DFT results

Within r2SCAN+rVV10, rhombohedral LiVI₃ in R3̄ is found to have a calculated band gap of 2.10 eV.
Sr3Fe2O5Br2 in I4/mmm was studied in GGA-PBE, where its calculated band gap equals 0.96 eV.